Calculated properties

aqueous conversion of [Sn(NH3)2(OH)(H2O)]⁺ (seesaw, singlet) to [Sn(NH3)2(OH)]⁺ (trigonal pyramidal, singlet), balanced by liquid water by ωB97M-V/SMD//B3LYP-D4 with 12 explicit outer waters and a learned potential's vibrations (remark: not checked against measurements; unsure by about 10 kJ/mol) => standard Gibbs energy change (ΔG°, 25 °C) 16.0 kJ mol⁻¹
the aqueous conversion of [Cu(C3H6NO3)(H2O)2] (distorted seesaw, singlet, ligand bound by 1 alcohol OH and 1 amine N, protonated at coordinated alcohol O) to [Cu(C3H6NO3)(H2O)] (T-shaped, singlet, ligand bound by 1 amine N and 1 carboxyl O, protonated at alcohol O), balanced by liquid water; ligand, in any protonation state: L-serinate by r²SCAN-D4/SMD//B3LYP-D4 with no outer waters (remark: not checked against measurements; a structure keeps a stray imaginary mode) => standard Gibbs energy change (ΔG°, 25 °C) -5.8 kJ mol⁻¹
aqueous conversion of [MoO2(C2H3O3)(OH)(H2O)] (distorted octahedral, singlet, ligand bound by 1 alcohol OH and 1 carboxyl O, protonated at coordinated alcohol O) to [MoO2(C2H2O3)(H2O)2] (octahedral, singlet, ligand bound by 1 alcohol O and 1 carboxyl O), balanced by liquid water; ligand, in any protonation state: glycolate by LC-ωPBE-D3(BJ)/SMD//B3LYP-D4 with no outer waters (remark: not checked against measurements) => standard Gibbs energy change (ΔG°, 25 °C) 9.9 kJ mol⁻¹
aqueous conversion of [SiO(H2SiO4)(H3SiO4)(OH)]²⁻ (tetrahedral, singlet, ligand bound by 2 O, protonated at O ×5) to [Si(H2SiO4)(H3SiO4)(OH)3]²⁻ (trigonal bipyramidal, singlet, ligand bound by 2 O, protonated at O ×5), balanced by liquid water; ligand, in any protonation state: silicate by r²SCAN-D4/SMD//B3LYP-D4 with no outer waters (remark: not checked against measurements) => standard Gibbs energy change (ΔG°, 25 °C) 29.5 kJ mol⁻¹
aqueous conversion of [TiOF3(OH)]²⁻ (distorted square pyramidal, singlet) to [TiF3(OH)3]²⁻ (octahedral, singlet), balanced by liquid water by r²SCAN-D4/SMD//B3LYP-D4 with no outer waters (remark: not checked against measurements) => standard Gibbs energy change (ΔG°, 25 °C) 11.8 kJ mol⁻¹
aqueous conversion of [SnF2(H2O)] (distorted trigonal pyramidal, singlet) to [SnF2(H2O)2] (seesaw, singlet), balanced by liquid water by PBE0-D3(BJ)/SMD//B3LYP-D4 with no outer waters (remark: not checked against measurements) => standard Gibbs energy change (ΔG°, 25 °C) 4.7 kJ mol⁻¹
aqueous conversion of [Ni(H3SiO4)(OH)(H2O)4] (octahedral, triplet, ligand bound by 1 O, protonated at O ×3) to [Ni(H3SiO4)(OH)(H2O)3] (square pyramidal, triplet, ligand bound by 1 O, protonated at O ×3), balanced by liquid water; ligand, in any protonation state: silicate by PBE0-D3(BJ)/SMD//B3LYP-D4 with no outer waters (remark: not checked against measurements) => standard Gibbs energy change (ΔG°, 25 °C) 15.9 kJ mol⁻¹
aqueous conversion of [Cu(C6H5N3)(H2O)2]⁺ (distorted T-shaped, singlet, ligand bound by 1 ring N, protonated at ring N) to [Cu(C6H5N3)(H2O)3]⁺ (tetrahedral, singlet, ligand bound by 1 ring N, protonated at ring N), balanced by liquid water; ligand, in any protonation state: benzotriazole by r²SCAN-D4/SMD//B3LYP-D4 with no outer waters (remark: not checked against measurements) => standard Gibbs energy change (ΔG°, 25 °C) 3.8 kJ mol⁻¹
aqueous conversion of [Fe(NH3)3(OH)(H2O)2]²⁺ (octahedral, sextet) to [Fe(NH3)3(OH)(H2O)2]²⁺ (octahedral, doublet) by ωB97M-V/SMD//B3LYP-D4 with no outer waters (remark: not checked against measurements) => standard Gibbs energy change (ΔG°, 25 °C) 40.1 kJ mol⁻¹
aqueous conversion of [Cu(C2H5O7P2)(OH)(H2O)2]²⁻ (square pyramidal, doublet, ligand bound by 2 phosphoryl O, protonated at alcohol O and phosphoryl O) to [Cu(C2H5O7P2)(OH)(H2O)2]²⁻ (square planar, doublet, ligand bound by 1 phosphoryl O, protonated at alcohol O and phosphoryl O), ligand, in any protonation state: 1-hydroxyethane-1,1-diphosphonate by LC-ωPBE-D3(BJ)/SMD//B3LYP-D4 with no outer waters (remark: not checked against measurements) => standard Gibbs energy change (ΔG°, 25 °C) 16.8 kJ mol⁻¹
the aqueous conversion of [TiF(H2O)5]³⁺ (octahedral, singlet) to [TiF(H2O)6]³⁺ (pentagonal bipyramidal, singlet), balanced by liquid water by ωB97M-V/SMD//B3LYP-D4 with 12 explicit outer waters and a learned potential's vibrations (remark: not checked against measurements; unsure by about 10 kJ/mol) => standard Gibbs energy change (ΔG°, 25 °C) 46.0 kJ mol⁻¹
aqueous conversion of [Ti(C2O4)(OH)3(H2O)]⁻ (distorted octahedral, singlet, ligand bound by 2 carboxyl O) to [Ti(C2O4)(OH)3]⁻ (trigonal bipyramidal, singlet, ligand bound by 2 carboxyl O), balanced by liquid water; ligand, in any protonation state: oxalate by r²SCAN-D4/SMD//B3LYP-D4 with no outer waters (remark: not checked against measurements) => standard Gibbs energy change (ΔG°, 25 °C) 5.4 kJ mol⁻¹
aqueous conversion of [Zr(C2H3O2)(OH)(H2O)6]²⁺ (dodecahedral, singlet, ligand bound by 1 carboxyl O) to [Zr(C2H3O2)(OH)(H2O)5]²⁺ (dodecahedral, singlet, ligand bound by 2 carboxyl O), balanced by liquid water; ligand, in any protonation state: acetate by r²SCAN-D4/SMD//B3LYP-D4 with no outer waters (remark: not checked against measurements) => standard Gibbs energy change (ΔG°, 25 °C) -17.1 kJ mol⁻¹
aqueous conversion of [Ca(H2PO4)(H2O)7]⁺ (dodecahedral, singlet, ligand bound by 1 phosphoryl O, protonated at phosphoryl O ×2) to [Ca(H2PO4)(H2O)6]⁺ (capped trigonal prismatic, singlet, ligand bound by 1 phosphoryl O, protonated at phosphoryl O ×2), balanced by liquid water; ligand, in any protonation state: phosphate by r²SCAN-D4/SMD//B3LYP-D4 with no outer waters (remark: not checked against measurements) => standard Gibbs energy change (ΔG°, 25 °C) -4.3 kJ mol⁻¹
aqueous conversion of [Hf(C6H6O7)(H2O)5]²⁺ (dodecahedral, singlet, ligand bound by 1 alcohol OH and 2 carboxyl O, protonated at carboxyl O and coordinated alcohol O) to [Hf(C6H6O7)(H2O)6]²⁺ (dodecahedral, singlet, ligand bound by 1 alcohol O and 1 carboxyl O, protonated at carboxyl O ×2), balanced by liquid water; ligand, in any protonation state: citrate by ωB97M-V/SMD//B3LYP-D4 with no outer waters (remark: not checked against measurements) => standard Gibbs energy change (ΔG°, 25 °C) 31.4 kJ mol⁻¹
the aqueous conversion of [Cd(C2H3N3)(H2O)5]²⁺ (octahedral, singlet, ligand bound by 1 ring N, protonated at ring N) to [Cd(C2H3N3)(H2O)4]²⁺ (trigonal bipyramidal, singlet, ligand bound by 1 ring N, protonated at ring N), balanced by liquid water; ligand, in any protonation state: 1,2,4-triazole by r²SCAN-D4/SMD//B3LYP-D4 with no outer waters (remark: not checked against measurements) => standard Gibbs energy change (ΔG°, 25 °C) 9.4 kJ mol⁻¹
the aqueous conversion of [CrF(H2O)5]⁺ (octahedral, quintet) to [CrF(H2O)4]⁺ (square pyramidal, quintet), balanced by liquid water by LC-ωPBE-D3(BJ)/SMD//B3LYP-D4 with no outer waters (remark: not checked against measurements) => standard Gibbs energy change (ΔG°, 25 °C) -8.1 kJ mol⁻¹
aqueous conversion of [Sn(C3H2O4)(H2O)2] (seesaw, singlet, ligand bound by 2 carboxyl O) to [Sn(C3H2O4)(H2O)3] (square pyramidal, singlet, ligand bound by 2 carboxyl O), balanced by liquid water; ligand, in any protonation state: malonate by ωB97M-V/SMD//B3LYP-D4 with 12 explicit outer waters and a learned potential's vibrations (remark: not checked against measurements; unsure by about 10 kJ/mol) => standard Gibbs energy change (ΔG°, 25 °C) 5.0 kJ mol⁻¹
aqueous conversion of [NiF3(H2O)3] (octahedral, doublet) to [NiF3(H2O)3] (octahedral, quartet) by PBE0-D3(BJ)/SMD//B3LYP-D4 with no outer waters (remark: not checked against measurements) => standard Gibbs energy change (ΔG°, 25 °C) 14.5 kJ mol⁻¹
the aqueous conversion of [Ba(HO2)(H2O)8]⁺ (capped square antiprismatic, singlet, ligand bound by 1 O, protonated at O) to [Ba(HO2)(H2O)7]⁺ (square antiprismatic, singlet, ligand bound by 1 O, protonated at O), balanced by liquid water; ligand, in any protonation state: peroxide by PBE0-D3(BJ)/SMD//B3LYP-D4 with no outer waters (remark: not checked against measurements) => standard Gibbs energy change (ΔG°, 25 °C) -4.1 kJ mol⁻¹
aqueous conversion of [Co(C6H4O2)(OH)(H2O)]⁻ (distorted tetrahedral, quartet, ligand bound by 2 phenolic O) to [Co(C6H4O2)(OH)(H2O)2]⁻ (trigonal bipyramidal, quartet, ligand bound by 2 phenolic O), balanced by liquid water; ligand, in any protonation state: catecholate by LC-ωPBE-D3(BJ)/SMD//B3LYP-D4 with no outer waters (remark: not checked against measurements) => standard Gibbs energy change (ΔG°, 25 °C) 29.0 kJ mol⁻¹
aqueous conversion of [Fe(CN)(H2O)5]²⁺ (octahedral, sextet, ligand bound by 1 C) to [Fe(HCN)(OH)(H2O)5]²⁺ (pentagonal bipyramidal, sextet, ligand bound by 1 N, protonated at C), balanced by liquid water; ligand, in any protonation state: cyanide by ωB97M-V/SMD//B3LYP-D4 with no outer waters (remark: not checked against measurements) => standard Gibbs energy change (ΔG°, 25 °C) 19.8 kJ mol⁻¹
aqueous conversion of [Ru(C2H7NO)(H2O)4]³⁺ (octahedral, doublet, ligand bound by 1 alcohol OH and 1 amine N, protonated at coordinated alcohol O) to [Ru(C2H7NO)(H2O)5]³⁺ (octahedral, doublet, ligand bound by 1 amine N, protonated at alcohol O), balanced by liquid water; ligand, in any protonation state: ethanolamine by r²SCAN-D4/SMD//B3LYP-D4 with no outer waters (remark: not checked against measurements) => standard Gibbs energy change (ΔG°, 25 °C) 9.9 kJ mol⁻¹
aqueous conversion of [Sn(OH)(H2O)5]³⁺ (octahedral, singlet) to [Sn(OH)(H2O)6]³⁺ (pentagonal bipyramidal, singlet), balanced by liquid water by ωB97M-V/SMD//B3LYP-D4 with 12 explicit outer waters and a learned potential's vibrations (remark: not checked against measurements; unsure by about 10 kJ/mol) => standard Gibbs energy change (ΔG°, 25 °C) 47.0 kJ mol⁻¹